First-principles data

Within r2SCAN, Cl segregated at the Σ5 (310)[001] symmetric tilt grain boundary in fcc Rh (substituting on the most compressed Rh site, one solute atom per 0.91 nm²) (remark: this method missed its lab check) is found to have a segregation energy from a substitutional site in bulk Rh (negative if bound) of -0.01 eV.